DFT results

compound & symmetry & system & method & remark & result \\
\hline
Mo & Im$\bar{3}$m & brittle cleavage along a (100) sheet of Be solutes occupying Mo lattice sites, 2.52 Be atoms/nm² (1 per 4 primitive surface cells), charge-neutral supercell, cleaved between atomic layers 1.58 Å apart & PBEsol on rescaled r2SCAN geometries & the same calculation in r2SCAN missed its lab check; may be of another magnetic state & change in relaxed cleavage energy per beryllium atom (energy of segregation from the crystal to the cleaved surface, negative means embrittlement) -1.49 eV; relative change in relaxed work of separation with respect to the pure crystal -8.6 % \\
monoclinic ZrO$_{2}$ & P2$_{1}$/c & Al–Hf complex (Al$_{\mathrm{Zr}}$–Hf$_{\mathrm{Zr}}$), charge 0, spin 1/2, about C1 symmetry, nucleus: Zr with 7 O at 2.05 to 2.32 Å, 2.32 Å from the atom with the most spin & PBEsol on HSE06 geometries & a lower, rearranged state exists; the isotropic part lacks core polarization & ⁹¹Zr anisotropic hyperfine coupling constant b (A∥ = a + 2b) 0.42 MHz \\
rhombohedral LaAlO3 & R-3c & Co migration by the interstitial mechanism, path: the lowest for long-range travel, charge 0 & hybrid DFT (HSE06) & rough, as the host's stress is far from linear; a rival form or path lies close; depends on the cell's size; not checked against measurements & ΔV$_{m}$ (> 0 if the migration barrier rises under compression) 5.0 Å^3 \\
bulk AlAs (F-43m) in which Si substitutes for 6.25% of the Al (N_Si = 1.4×10²¹ cm⁻³) & - & neutral dopants on a regular lattice, r2SCAN cell of the dopant-free crystal, SOC off & HSE06 on r2SCAN geometries & not checked against measurements & E$_{F}$ − E$_{C}$ (rigid-band approximation, undoped host at the same electron concentration) 0.499 eV; density of states at E$_{F}$ with the host bands unperturbed and E$_{F}$ shifted to give the same electron concentration 5e+21 per eV per cm³ \\
glassy SiO_x at x = 1.75 (Si$_{40}$O$_{70}$ structural model) & - & reaction Si-O + HCl → Si-Cl + H-O of one molecule with one Si-O bond, for one representative 1.62 Å Si–O bond, attacked Si coordinated by 4 O, leaving O by 2 Si, Si–O–Si angle 127° & r2SCAN on r2SCAN+rVV10 geometries & not checked against measurements; the glass is a bond-switching model & E(pre-reaction complex) − E(empty glass) − E(free molecule) 0.04 eV \\
In substituted at the Ta position in non-crystalline Ta$_{75}$Si$_{25}$ & - & arithmetic mean over sites & RPBE on r2SCAN geometries & not checked against measurements; a learned potential made the glass; only 1 site gave a value; sites were chosen for an easy hop of the host's atom & energy barrier for hopping into an adjacent Ta vacancy 0.15 eV; vacancy-hop activation energy relative to Ta self-diffusion (migration barrier difference minus binding energy) -0.76 eV \\
amorphous multicomponent oxide with In, Ga and Zn cations in a mole ratio of 2:3:1 & - & Ga atom (bonded to 4 O; 3.51 Å from the defect) at an O vacancy (charge +2; the missing O was bonded to 2 In and 2 Ga; nearest metals Ga at 2.2 Å, In at 2.4 Å, In at 2.5 Å, Ga at 3.0 Å and Ga at 3.3 Å) & DFT (r2SCAN) & such values missed their lab check; a learned potential made the glass & quadrupole interaction constant C_Q of the ⁷¹Ga nucleus 22.6 MHz; EFG asymmetry parameter η 0.48 \\
substitutional H on an O site in amorphous indium niobium oxide (In/Nb = 5/1) & - & Fermi level at E$_{c}$, μ referenced to ½E[O$_{2}$] and ½E[H$_{2}$] & HISS & a learned potential made the glass; not checked against measurements; single trapped electrons weren't searched, and may be lower in hybrids & standard deviation of the defect formation energy across sites (q = +1) 0.17 eV \\